r²SCAN gives Y3PtAu2In3 (space group P-62m) an interband ε_2 averaged over 800–2500 nm of 22.